compound & case & method & remark & result \\
\hline
Ti at the coincidence interface of Cu(111) with O-terminated α-quartz SiO2(0001) & substituting on the most open Cu site, one solute atom per 0.66 nm², matched at 4:1 surface cells, rotated by 0°, SiO2 strained by 2.8% and 2.8% & r2SCAN & not checked against measurements; an idealized interface, with no sites tried inside the SiO2; the solute relaxes over 1 Å off that site & segregation energy relative to a substitutional site in bulk Cu (negative = favorable segregation) -3.41 eV \\
hydrogen interstitial close to the amorphous HfO₂/amorphous Al₂O₃ interface & 2.3 Å into the amorphous HfO2 from interface 2, bonded to 1 O at charge +1, bonded to 2 Hf at charge -1 & HSE06 & one site in one model; the H stays a proton, with its electrons on the stack's own atoms; this method missed its lab check & isotropic hyperfine coupling constant A_iso of the 177Hf nucleus with the most spin density, charge state 0 549.2 MHz \\
initially bare Si(100), with buckled dimers (p(2×2)), after adding 10.2 Cl per nm² & one impact of a neutral 25 eV Ar atom, incident along the normal, aimed at a point 0.1 Å from the highest Si atom, on a line that passes 1.85 Å from Cl 1.0 Å above the top and 0.10 Å from Si at the top, slab at 0 K, at the moment of the greatest force on the projectile & r2SCAN & not checked against measurements; one trajectory, not a mean & PE vs. resting slab + distant projectile 15.33 eV \\
gaseous MoO2H2 & name: dihydridodioxomolybdenum & CCSD(T)//ωB97X-D3(BJ) & not checked against measurements & vertical IP 12.09 eV; IE_ad (rearranged cation structure) 8.74 eV; vertical electron affinity EA_v 1.67 eV; EA_ad 2.28 eV; vertical photodetachment energy of the anion 2.67 eV \\